Y7Rh3 (P63mc): calculated and measured properties

Band gap. In the lab it is 0 eV (hP20 (Fe3Th7 type), a metal, no gap). Calculations give 0.00 eV with r²SCAN and 0.00 eV with GGA-PBE.

Lattice constant a. In the lab it is 9.793 Å (D10/2 (Th7Fe3 type)) and 9.775 Å (Th7Fe3 type). Calculations give 9.813 Å with r²SCAN.

Lattice constant c. Experiment gives 6.19 Å (Th7Fe3 type) and 6.196 Å (D10/2 (Th7Fe3 type)). Calculations give 6.234 Å with r²SCAN.